Computed values

(10-10) hexagonal Ca1 Cu2 Ge1 surface in P63/mmc, hexagonal, 3.6 Å film | DFT-r2SCAN (remark: doubtful) | DOS near EF (about ±0.2 eV) 0.335 states/eV per atom
(001) orthorhombic Rh2 Ta1 surface in Cmcm, orthorhombic, 7.8 Å film | HISS | DOS near EF (about ±0.2 eV) 0.490 states/eV per atom